We ran r2SCAN+rVV10 on Ni(111) on HfO2(210) (polar orthorhombic hafnia structure) and found that its spacing is 1.61 Å.
We ran r2SCAN+rVV10 on CuAu(101) on a ZnTiO3(10−14) substrate and found that its spacing is 1.73 Å.